{"formula": "Ti6HfNb2In3", "sg": "Cmmm", "xc": "WC", "near-Fermi-level density of states (DOS, window half-width ≈ 0.4 eV) [states/eV per atom]": 1.208}
{"formula": "ZrTa3Si2Ge2Te4", "sg": "Fmm2", "xc": "LDA", "near-Fermi-level density of states (DOS, window half-width ≈ 0.4 eV) [states/eV per atom]": 0.418, "mixing enthalpy with respect to I4mm ZrTa3Si4Te4 and I4mm ZrTa3Ge4Te4 [meV atom⁻¹]": 5.939}